First-principles data

DFT (PBEsol) run on CaPdPtGe₂ (Cmme, no. 67) finished: density of states within about 0.4 eV of the Fermi energy = 0.481 states/eV per atom
HISS run on Ir15SbSi20 (Cm) finished: density of states within about 0.4 eV of the Fermi energy = 0.135 states/eV per atom
DFT (LDA) run on CdMn₂Br₆ (P-31m, no. 162), nanosheet, 1 monolayer finished: net spin moment = 1.1 μB per atom
hybrid DFT (HSE06) run on SrCa₅Se₆ (P-62m, no. 189) finished: energy relative to the composition-weighted average of CaSe and SrSe in their P63/mmc forms = 6.401 meV per atom
HISS run on Y2PtTe (R-3m), (10-10) surface, 10.6 Å film finished: work function φ = 3.4 eV
r2SCAN+D3(BJ) run on Ga8Se5S3 (P3m1), Sn substituting for Ga (site 2 of 8), 1 in 24 (remark: doubtful) finished: net spin magnetization integrated over the cell = 0.250 μB, maximum site-projected spin moment = 0.043 μB
MACE-MPA-0 (machine-learned potential) run on YSc₂AlN₄ (R-3m, no. 166), neutral missing Al atom (V_Al), 32-atom host supercell, chemical potentials taken from the elemental phases finished: formation energy = 6.3 eV
HSE03 run on MgLaCu₂, (10-10)-cut slab, approx. thickness 8 Å, Co instead of the outermost Cu finished: calculated E_g = 0.0 eV
TASK run on GeS2 (P42/nmc) finished: calculated largest spacing between adjacent energy levels near the Fermi level = 2.188 eV, calculated energy separation between the highest filled and lowest empty states = 2.188 eV [experiment: GeS2 (amorphous): optical gap 3.07 eV (298 K, Tauc gap)]
hybrid DFT (HSE06) run on PdAuIn (R-3m, no. 166), (11-20) face, 6.6 Å slab finished: calculated E_g = 0.0 eV
HSE12s run on B2 VRu, (1 1 0) face, 6.3 Å slab (remark: doubtful) finished: work function φ = 4.8 eV
DFT (PBEsol) run on BiMnO3 (Pnma), (001) surface, 10.8 Å film finished: density of states within about 0.2 eV of the Fermi energy = 0.147 states/eV per atom, degree of spin polarisation around E_F = 99.30 %, maximum site-projected spin moment = 3.288 μB